Computed values

rev-vdW-DF2 predicts that solid Mg(thd)2(tmeda) (crystalline molecular solid, P21/c, 4 formula units per primitive unit cell, crystallographic disorder removed in the model) (remark: this method missed its lab check on differences between like compounds; this functional's sublimation energies depend on the pseudopotentials) has a static sublimation energy (no vibrations) of 138.5 kJ/mol, a sublimation enthalpy at 298 K (estimated as the static energy minus 2RT) of 133.5 kJ/mol, an energy to separate the crystal into unrelaxed molecules of 143.9 kJ/mol and an energy change of a free molecule on relaxing from its shape in the crystal of -5.4 kJ/mol.

r2SCAN-D4//rev-vdW-DF2 predicts that solid Sc(C5Me5)2(allyl) (molecular solid, I-4, 4 f.u. per primitive cell, assumed isostructural with the lutetium analogue) (remark: the same calculation in rev-vdW-DF2 missed its lab check on differences between like compounds) has a static sublimation energy (no vibrations) of 113.6 kJ/mol, a sublimation enthalpy at 298 K (estimated as the static energy minus 2RT) of 108.7 kJ/mol and a D4 dispersion part of the static sublimation energy of 76.8 kJ/mol.